Within DFT-r2SCAN, PdRhCoTa (space group Pmmm) is found to have a formation energy of -0.36 eV/atom.
Pb3OSeS (space group P21/m, #11) was studied in r2SCAN+rVV10, where its formation energy equals -0.85 eV/atom.
Within DFT-r2SCAN, CoMnTi (space group Imma) is found to have a formation energy of -0.26 eV/atom.
Within r2SCAN+rVV10, HoLa$_2$K$_3$Te$_6$ (space group C2/m) is found to have a formation energy of -1.71 eV/atom.